Calculated properties

Pt₂CoHf (space group I4/mmm, tetragonal) by r²SCAN => real part ε1 of the complex permittivity for 633 nm light 9.1, optical dielectric constant (imaginary part, 633 nm) 21
Ru₆Mo₂B (space group Fm3̄m, cubic) by r²SCAN => Mo 4d partial density of states at the Fermi level per eV per Mo atom 0.50, Ru 4d partial density of states at the Fermi level per eV per Ru atom 0.52, B 2p partial density of states at the Fermi level per eV per B atom 0.076
Li4Br3F (space group Pmn21) by r²SCAN => hole eff. mass (a direction) 1.7 m0, hole effective mass along c 4.4 m0, hole effective mass along the b axis 6.3 m0
CoCa₂BaF₈ (space group P2/m, monoclinic) by r2SCAN+U => mean Bader effective charge QB of Ba 1.69 e, mean Bader effective charge QB of Ca 1.70 e, mean Bader effective charge QB of Co 1.57 e, mean Bader effective charge QB of F -0.83 e
Dy6Zn23 (space group Fm-3m) by r²SCAN => absorptive part of the interband relative permittivity at 0.5 eV 53, absorptive part of the interband relative permittivity at 0.75 eV 46, absorptive part of the interband relative permittivity at 1 eV 43, absorptive part of the interband relative permittivity at 1.25 eV 43, absorptive part of the interband relative permittivity at 1.5 eV 39, absorptive part of the interband relative permittivity at 2 eV 25
Sn₃Zn₆Ba₂ (space group P6̄2m, hexagonal) by r²SCAN => position of the reflectivity dip 700 nm, reflectivity at the bottom of the spectral dip 49 %
FeTiWO6 (space group P42nm) by r2SCAN+U => energy separation to the next valence band of the same spin 0.00 eV
SnGa₃Pt₄La₂ (space group P4̄m2, tetragonal) by r²SCAN => Sn 5p partial density of states at the Fermi level per eV per Sn atom 0.29
CuSr₂Cl₆ (space group P2₁/c, monoclinic) by r2SCAN+rVV10 => local magnetic moment on Cu 0.58 Bohr magnetons
ordered Hf₀.₅Ti₀.₅Pd₂ (space group C2/m, monoclinic) by r²SCAN => electric field gradient Vzz at Hf -6.60 ×10²¹ V/m², EFG asymmetry (Hf) 0.43, size of the Hf NMR quadrupolar coupling CQ 538 MHz, highest Hf NQR frequency 113 MHz, electric field gradient Vzz at Ti -1.95 ×10²¹ V/m², EFG asymmetry (Ti) 0.37
RbLuSe₂O₆ (space group P6₃mc, hexagonal) by r²SCAN => atomic volume 17.7 Å³/atom
ZnCaSi (space group P6₃/mmc, hexagonal) by r²SCAN => mean Bader effective charge QB of Ca 1.41 e, mean Bader effective charge QB of Zn -0.23 e, mean Bader effective charge QB of Si -1.18 e
C₉H₇BrN₂O (space group P2₁/c, monoclinic) by r2SCAN+rVV10 => occupation n_2p per C atom 2.7, occupied C 2p band center relative to the valence band maximum -4.87 eV, occupation n_1s per H atom 0.7, occupied H 1s band center relative to the valence band maximum -5.54 eV, occupation n_2p per O atom 4.6, occupied O 2p band center relative to the valence band maximum -3.34 eV
FeSr₂F₆ (space group P2₁/c, monoclinic) by r2SCAN+U => atomic volume 15.0 Å³/atom
AlRbSi (space group P4/nmm, tetragonal) by r²SCAN => mean Rb Bader volume 30.6 Å3, mean Al Bader volume 9.8 Å3, mean Si Bader volume 41.0 Å3
RuBrF3 (space group Cmmm) by r2SCAN+rVV10 => mean Ru Bader volume 11.9 Å3, mean Br Bader volume 25.8 Å3, mean F Bader volume 14.8 Å3
BiMn3O8 (space group P4332) by r2SCAN + SOC => spin-only magnetisation 0.61 T
BiMg₂O₆As (space group Cmcm, orthorhombic) by r²SCAN => calculated smallest direct gap including spin–orbit coupling (SOC) 3.68 eV
Ti₃InTe₆ (space group P2₁/m, monoclinic) by r2SCAN+rVV10 => In 5s partial density of states at the Fermi level per eV per In atom 0.031, In 5p partial density of states at the Fermi level per eV per In atom 0.10, Ti 3d partial density of states at the Fermi level per eV per Ti atom 0.96, Te 5s partial density of states at the Fermi level per eV per Te atom 0.005, Te 5p partial density of states at the Fermi level per eV per Te atom 0.12
VZrSr₂O₆ (space group P2₁/c, monoclinic) by r2SCAN+U => bulk modulus B0 172 GPa
In₄RhSc₅ (space group P4/mmm, tetragonal) by r²SCAN => plasma frequency ωp 3.63 eV, root-mean-square Fermi velocity 4.40 ×10⁵ m/s, ρ0λ product 18.4 ×10⁻¹⁶ Ω m², minimum plasma energy ħω_p 3.08 eV, maximum plasma frequency 3.87 eV, ρλ product along the best axis 16.5 ×10⁻¹⁶ Ω m²
TaTiSr₃O₇ (space group Imm2, orthorhombic) by r2SCAN+U => μ0M 0.048 T, spin polarisation at the Fermi level 73 %
In₃Zn₂La₃ (space group Immm, orthorhombic) by r²SCAN => absorptive part of the interband relative permittivity at 3 eV 12, absorptive part of the interband relative permittivity at 5 eV 7.0
LuGaB₂O₆ (space group R3̄, rhombohedral) by r²SCAN => effective hole mass parallel to the ab plane 1.6 m0, hole effective mass along c 4.7 m0
CdPtPd₂ (space group Cmmm, orthorhombic) by r²SCAN => electric field gradient Vzz at Pd 3.66 ×10²¹ V/m², EFG asymmetry (Pd) 0.72, size of the Pd NMR quadrupolar coupling CQ 58.4 MHz, highest Pd NQR frequency 16.2 MHz, electric field gradient Vzz at Cd 4.12 ×10²¹ V/m², EFG asymmetry (Cd) 0.05
Sn₄Cu₄Tb₃ (space group Immm, orthorhombic) by r²SCAN => occupation n_5d per Tb atom 2.3, terbium 5d band centre (filled states only, Fermi level at zero) -2.36 eV, occupation n_3d per Cu atom 9.7, copper 3d band centre (filled states only, Fermi level at zero) -3.14 eV, occupation n_5s per Sn atom 1.4, tin 5s band centre (filled states only, Fermi level at zero) -7.88 eV
RhZr₂Hf (space group P4/mmm, tetragonal) by r²SCAN => bandwidth of hyperbolic dispersion 0.00 eV, average interband contribution to Im(ε) in the 800–2500 nm range 46
ordered In₁.₅Ga₀.₅Bi (space group Pmc2₁, orthorhombic) by r2SCAN+rVV10 => occupation n_6s per Bi atom 1.8, bismuth 6s band centre (filled states only, Fermi level at zero) -10.63 eV, occupation n_6p per Bi atom 3.1, bismuth 6p band centre (filled states only, Fermi level at zero) -2.85 eV
AuMgO₂ (space group P1̄, triclinic) by r²SCAN => modulus of rigidity (G) 50.3 GPa, modulus of elasticity in tension 134 GPa, Poisson ratio 0.33, calculated density 8.44 g/cm^3, bulk modulus B 128 GPa, universal anisotropy index (5G_V/GR + KV/KR − 6) 2.3
monoclinic GeP (space group C2/m, monoclinic) by r2SCAN+rVV10 => mean Ge Bader volume 17.6 Å3, mean P Bader volume 25.2 Å3
Ag2F5 (space group P-1) by r²SCAN => C11 30.0 GPa, C12 18.7 GPa, C13 15.3 GPa, C22 77.3 GPa, C23 20.3 GPa, C33 51.5 GPa
ordered Ta₀.₅Nb₀.₅C (space group P4/mmm, tetragonal) by r²SCAN => modulus of rigidity (G) 224 GPa, modulus of elasticity in tension 547 GPa, Poisson ratio 0.22, calculated density 11.1 g/cm^3, bulk modulus B 326 GPa, universal anisotropy index (5G_V/GR + KV/KR − 6) 0.23